Calculated properties

Calculations on F_O (4-fold site) in pyrochlore manganese pyroantimonate (1 in 28) with DFT (PBEsol) (remark: not the ground state) yield a ΔE_sub of -1.3 eV. With DFT (r2SCAN), we obtain for Sn substituting for Sc in ScAlO3 perovskite (space group Pnma) (1 in 8) a ΔE_sub of 7.4 eV. Calculations on Ta_Ti in HfTiSe3Te (space group P21/m, monoclinic) (1 in 4) with rVV10 yield a ΔE_sub of 1.1 eV. Calculations on Sc_Ge in A15 niobium-germanium (space group Pm-3n, cubic) (1 in 8) with DFT (PBEsol) yield a ΔE_sub of 1.6 eV. With optPBE-vdW, we obtain for Al substituting for Co in YCoSn (space group Pnma) (1 in 8) (remark: doubtful: it includes the strain energy of another functional's geometry) a ΔE_sub of -0.1 eV. Calculations on Zn_Ga (5-fold site) in Ca-Ni-Ga compound CaNiGa6 (space group P4/mmm, tetragonal) (1 in 24) with DFT (LDA) (remark: doubtful: it includes the strain energy of another functional's geometry) yield a ΔE_sub of 0.0 eV. With PET-OMat-S (machine-learned potential), we obtain for La substituting for Ba (12-fold site) in Ba4As (space group R-3m) (1 in 28) a ΔE_sub of 1.0 eV. Calculations on Pt_Si in magnesium metasilicate post-perovskite (1 in 6) with DFT (PBEsol) (remark: doubtful: two programs disagree under PBEsol) yield a ΔE_sub of 6.5 eV. With SOGGA, we obtain for Ta_Ti (site 2 of 3) in Ti-Pd compound Ti5Pd (space group Cmmm, orthorhombic) (1 in 20) (remark: doubtful: it includes the strain energy of another functional's geometry) a ΔE_sub of 0.2 eV. With PET-OMAD-S (machine-learned potential), we obtain for Li substituting for Pd in Nb2Pd (space group P4/nmm) (1 in 8) a ΔE_sub of 0.9 eV. With r2SCAN+SOC, we obtain for S_P (site 2 of 3) in In6P5As (space group P-4m2, tetragonal) (1 in 10) (remark: doubtful: it includes the strain energy of another functional's geometry) a ΔE_sub of 0.3 eV. With rev-vdW-DF2, we obtain for Hf_Ti in Ti-Nb-Co compound TiNbCo6 (space group Fm-3m, cubic) (1 in 4) (remark: doubtful: it includes the strain energy of another functional's geometry) a ΔE_sub of 0.1 eV. Calculations on Bi_Sn (next to 2 Ge and 2 Sn) in Sn2Ge3 (tin germanide) (space group C2, monoclinic) (1 in 12) with DFT (PBEsol) yield a ΔE_sub of 0.7 eV. With rVV10, we obtain for W substituting for Ta in TaRuPt2 (space group P4/mmm) (1 in 8) (remark: doubtful: it includes the strain energy of another functional's geometry) a ΔE_sub of 1.8 eV. Calculations on Sn substituting for Ga (11-fold site) in Mg7Ga4 (space group P-6m2) (1 in 12) with PET-OMat-S (machine-learned potential) yield a ΔE_sub of 0.1 eV. Calculations on Pd_Ni (3-fold site) in Ti4NbNi3Ge4 (titanium niobium nickel germanide) (space group Pm, monoclinic) (1 in 6) with WC (remark: doubtful: it includes the strain energy of another functional's geometry) yield a ΔE_sub of -0.2 eV. With DFT (LDA), we obtain for Ga_Si (12-fold site) in Ti10Si7 (titanium silicide) (space group P-31m, trigonal) (1 in 14) (remark: doubtful: it includes the strain energy of another functional's geometry) a ΔE_sub of 0.8 eV. Calculations on Zr substituting for V (site 1 of 2) in Ta3NbV2C6 (space group P4mm) (1 in 8) with r2SCAN-L (remark: doubtful: it includes the strain energy of another functional's geometry) yield a ΔE_sub of -1.0 eV. With DFT (r2SCAN), we obtain for F_O (next to 2 Te) in rubidium tellurate (space group I4/mmm, tetragonal) (1 in 20) a ΔE_sub of -0.9 eV. Calculations on S_N in lithium nitride (space group P6/mmm, hexagonal) (1 in 8) with WC (remark: doubtful: it includes the strain energy of another functional's geometry) yield a ΔE_sub of -1.3 eV. With r2SCAN+rVV10, we obtain for Fe_Ni (next to 6 Co, 4 Cr and 2 Ni) in Cr-Co-Ni compound Cr2Co3Ni3 (space group Pmmm, orthorhombic) (1 in 12) (remark: doubtful: it includes the strain energy of another functional's geometry) a ΔE_sub of 0.7 eV. Calculations on Sb_S in Cu3AsS4 (space group P-43m, cubic) (1 in 16) with DFT (r2SCAN) yield a ΔE_sub of 1.4 eV. With DFT (LDA), we obtain for Te_P (site 2 of 2) in MgP2 (magnesium phosphide) (space group Pna21, orthorhombic) (1 in 16) (remark: doubtful: it includes the strain energy of another functional's geometry) a ΔE_sub of 1.1 eV. With r2SCAN+rVV10, we obtain for Ni_Zn (site 4 of 5) in Sr-Cu-Zn compound Sr2CuZn7 (space group C222, orthorhombic) (1 in 21) (remark: doubtful: it includes the strain energy of another functional's geometry) a ΔE_sub of 0.4 eV. Calculations on Ga_Pt (next to 6 S) in Sn2Pt2S5Se3 (space group P3m1, trigonal) (1 in 6) with DFT (r2SCAN) (remark: doubtful: it includes the strain energy of another functional's geometry) yield a ΔE_sub of -0.1 eV. With DFT (r2SCAN), we obtain for Pb_Al in AlB2As3 (space group I-4m2, tetragonal) (1 in 9) a ΔE_sub of 3.3 eV. With MACE-MPA-0 (machine-learned potential), we obtain for Bi substituting for Sb in CdInSbTe (space group R3m) (1 in 7) a ΔE_sub of 0.3 eV. Calculations on Cs substituting for Ba (next to 12 Ag and 6 Au) in Ba2Au5Ag5 (space group Pmmm) (1 in 4) with DFT (PBEsol) yield a ΔE_sub of 1.8 eV. With DFT (LDA), we obtain for Ag_Sn in D019 Ni3Sn (1 in 6) (remark: doubtful: it includes the strain energy of another functional's geometry) a ΔE_sub of 1.7 eV. Calculations on Pd_Rh in LiScRhSb (lithium scandium rhodium antimonide) (space group F-43m, cubic) (1 in 8) with SevenNet-0 (machine-learned potential) yield a ΔE_sub of 0.0 eV. With DFT (PBEsol), we obtain for Ge_Al in Ta-Ir-Co-Al compound TaIrCoAl (space group R3m, rhombohedral) (1 in 8) a ΔE_sub of 1.6 eV. Calculations on Pb_Ti (next to 3 C) in Ti4Ga2CN (space group P-3m1, trigonal) (1 in 16) with DFT (r2SCAN) yield a ΔE_sub of 5.5 eV.